Relaxed structures from a DFT study of the gas-phase ligand exchange Ni(CH2CHCH2)Cp + SiCl(CH3)3 → NiCpCl + Si(CH2CHCH2)(CH3)3

They can include metastable forms and fragments. Learned potentials proposed many of the starting structures.

The products' complex (11 C, 1 Cl, 19 H, 1 Ni and 1 Si atoms, singlet), relaxed in ωB97X-D3(BJ):
33
pbc="F F F"
Ni 1.367 0.743 0.898
C -1.487 -0.265 1.091
H -1.141 -0.909 1.912
H -2.534 0.016 1.314
C -0.701 1.017 1.06
H -0.937 1.686 0.224
C -0.017 1.567 2.131
H 0.053 1.028 3.079
H 0.224 2.633 2.144
C 2.867 0.336 -0.528
H 3.162 -0.684 -0.775
C 1.88 1.101 -1.165
H 1.257 0.796 -2.004
C 1.746 2.306 -0.399
H 1.031 3.105 -0.599
C 2.806 2.365 0.577
H 2.98 3.174 1.286
C 3.454 1.131 0.543
H 4.234 0.784 1.219
C -0.041 -2.233 -0.887
H -0.193 -2.844 -1.792
H 0.209 -2.9 -0.048
H 0.828 -1.582 -1.047
Si -1.586 -1.256 -0.515
C -1.951 -0.064 -1.92
H -2.094 -0.612 -2.866
H -2.871 0.512 -1.727
H -1.131 0.655 -2.074
C -3.026 -2.441 -0.327
H -3.15 -3.057 -1.232
H -3.972 -1.904 -0.151
H -2.863 -3.125 0.522
Cl 1.595 -1.079 2.055
